First-principles data

BaMn2As2 in I4/mmm, at 600 K; DFT (r2SCAN); percentage ratio of third-order to harmonic forces under classical thermal sampling: 29; 4ph percentage of the scattering rate of heat-carrying modes: 23; percentage of lattice thermal conductivity from wave-like tunnelling: 5
CsSi(P2O7)F in #4; DFT (r2SCAN) (remark: without LO-TO splitting); maximum zone-center phonon frequency (no LO-TO splitting): 1276 cm-1
KCdAu3(CN)6 in #149; DFT (r2SCAN); frequency of the highest phonon mode: 2232 cm-1; first moment of the normalized phonon density of states: 463 cm-1; Debye temperature from the mean phonon frequency: 888 K; largest phonon DOS gap: 1678 cm-1; ZPE: 86.1 meV/atom; specific isochoric heat capacity c_v at T = 298 K: 0.363 J g⁻¹ K⁻¹
trigonal DyH3, conduction-band electrons; r2SCAN + SOC (remark: The undoped crystal's own electrons and holes change the coefficient by 10 μV/K or more up to 10¹⁹ per cm³ at 300 K, up to 10²⁰ at 600 K and up to 10²⁰ at 900 K, and the second set's often at heavier doping and lower temperature too. Those values, of which some even have their sign reversed, hang on the gap, and on giving electrons and holes the same relaxation time. r2SCAN can close a real gap. In the DFT code and without spin-orbit coupling, HSE06 gives these bands a gap of 0.22 eV); 900 K Seebeck coefficient when doped to 1e+18 carriers per cubic centimeter: 11 μV/K; 900 K Seebeck coefficient when doped to 1e+19 carriers per cubic centimeter: -10 μV/K; 900 K Seebeck coefficient when doped to 1e+20 carriers per cubic centimeter: -111 μV/K
HgZnSe2 in Cm; HSE06 + SOC; thermoelectric power of the undoped crystal at 600 K: -533 μV/K; thermoelectric power of the undoped crystal at 900 K: -358 μV/K
HgZnS2 in Pmn21; DFT (r2SCAN); elastic modulus c44: 19.7 GPa; elastic modulus c55: 18.3 GPa; elastic modulus c66: 23.2 GPa
BaBeSiO4 in #8, holes in the valence band; HSE06 + SOC; maximum S²σ/τ at room temperature: 18 ×10¹⁰ W/(m K² s); maximum S²σ/τ at 600 K: 36 ×10¹⁰ W/(m K² s); maximum S²σ/τ at 900 K: 46 ×10¹⁰ W/(m K² s)
Nb9VO25 in I-4, electrons; r2SCAN + SOC; 600 K Seebeck coefficient when doped to 1e+18 carriers per cubic centimeter: -637 μV/K; 600 K Seebeck coefficient when doped to 1e+19 carriers per cubic centimeter: -439 μV/K; 600 K Seebeck coefficient when doped to 1e+20 carriers per cubic centimeter: -239 μV/K; 600 K Seebeck coefficient when doped to 1e+21 carriers per cubic centimeter: -63 μV/K
lithium silver ruthenium oxide LiAg3Ru2O6 in #12, temperature: 300 K; DFT (r2SCAN); median free path ℓ of the phonons that carry heat: 40 nm; median phonon group velocity (heat-carrying modes): 2.8 km/s; median relaxation time of heat-carrying phonons: 16 ps
barium praseodymium cobalt sulfide BaPr2CoS5 in #140; DFT (r2SCAN); specific isochoric heat capacity c_v at T = 298 K: 0.328 J g⁻¹ K⁻¹
zinc indium chromium sulfide Zn2InCr3S8 in #166; DFT (r2SCAN); root mean square atomic displacement (Zn, ∥ c, 298 K): 0.097 angstrom; rms displacement of Zn perpendicular to c at 298 K: 0.090 angstrom; root mean square atomic displacement (In, ∥ c, 298 K): 0.077 angstrom; rms displacement of In perpendicular to c at 298 K: 0.097 angstrom; root mean square atomic displacement (Cr, ∥ c, 298 K): 0.076 angstrom; rms displacement of Cr perpendicular to c at 298 K: 0.074 angstrom
cesium tungsten sulfide Cs2WS4 in #62; r2SCAN+rVV10; specific isochoric heat capacity c_v at T = 298 K: 0.276 J g⁻¹ K⁻¹
intermetallic K2AgBi in #63, temperature: 300 K; r2SCAN+rVV10; frequency below which phonons contribute 50% of κ_L in 100 nm grains: 26 cm-1; frequency below which phonons contribute 90% of κ_L in 100 nm grains: 95 cm-1
matlockite-type CaClF; DFT (r2SCAN); specific isochoric heat capacity c_v at T = 298 K: 0.719 J g⁻¹ K⁻¹
Ru2TiSi in Fm-3m, at 600 K; DFT (r2SCAN); phonon frequency below which 50% of the heat is carried: 164 cm-1; phonon frequency below which 90% of the heat is carried: 271 cm-1
intermetallic Ca2Bi in #139; r2SCAN+rVV10; orientation-averaged linear CTE (100 K): 14.0 ×10⁻⁶ K⁻¹; orientation-averaged linear CTE (200 K): 16.7 ×10⁻⁶ K⁻¹; orientation-averaged linear CTE (300 K): 17.3 ×10⁻⁶ K⁻¹; orientation-averaged linear CTE (400 K): 17.5 ×10⁻⁶ K⁻¹; orientation-averaged linear CTE (500 K): 17.5 ×10⁻⁶ K⁻¹; orientation-averaged linear CTE (700 K): 17.6 ×10⁻⁶ K⁻¹